First-principles data

When Ag2Mg2P4Sr3 (space group P-3m1) is calculated with r²SCAN, the computed band-gap energy is 0.5 eV.